## Ni2 Si2 Zr1(105) slab (space group I4/mmm), treated as non-magnetic
r2SCAN results
vacuum work function: 4.1 eV

## Au2 B1 Mg3 Pt3(10-1) slab (space group C2/m)
r2SCAN results
vacuum work function: 4.4 eV

## Ca1 Si2 Th1(22-1) slab (space group C2/c)
r2SCAN results
vacuum work function: 3.3 eV

## Bi7 K3 Na3 Te14(10-11) slab (space group R-3)
r²SCAN+rVV10 results
vacuum work function: 5.0 eV

## hexagonal Laves phase Mn2Co3Ge (space group P63/mmc), (10-12) surface
r2SCAN results
vacuum work function: 4.1 eV

## Mg1 N1 Zr3(111) slab (space group Pm-3m)
r2SCAN results
vacuum work function: 4.2 eV

## Y1 Zn2(10-11) slab (space group P6/mmm)
r2SCAN results
vacuum work function: 3.4 eV

## Hf3 N1 Si3 Ta1 W1(0001) slab (space group P6_322)
r2SCAN results
vacuum work function: 3.8 eV

## Ga2 Li2 Ni2 Si1(0001) slab (space group R-3m), treated as non-magnetic
PBEsol results
vacuum work function: 2.7 eV

## B4 Sn2 Ti3(0001) slab (space group P-3m1)
PBEsol results
vacuum work function: 4.8 eV

## Bi1 Se6 Sn5(100) slab (space group P2_1/m)
rev-vdW-DF2 results
vacuum work function: 4.1 eV

## Li1 S8 Ti4(100) slab (space group F-43m)
PBEsol results
vacuum work function: 5.4 eV

## ordered Ti2In0.5Al0.5N(012) slab (space group Pmmn)
r2SCAN results
vacuum work function: 3.7 eV

## B4 Hf2 N4 Zr5(10-17) slab (space group R-3m)
PBEsol results
vacuum work function: 3.5 eV

## FeNiPt2 (space group P4/mmm), (111) surface
r2SCAN results
vacuum work function: 5.2 eV

## Au2 Ir1 Zn1 Zr2(010) slab (space group Amm2)
LDA results
vacuum work function: 4.7 eV